Computed values

According to DFT (r2SCAN), NaLiTeO4 (Pmc21) (window: 50 125) has a frequency of the strongest IR mode between 50 and 125 cm⁻¹ of 102 1/cm, an integrated intensity of the strongest infrared band in the 50–125 cm⁻¹ region of 2 km/mol per formula unit, a total IR intensity per unit volume between 50 and 125 cm⁻¹ of 0.03 km/mol per Å³, a fraction of the full-spectrum IR intensity in the strongest line between 50 and 125 cm⁻¹ of 0.0 % and a highest Γ-point phonon frequency without LO–TO splitting of 790 1/cm.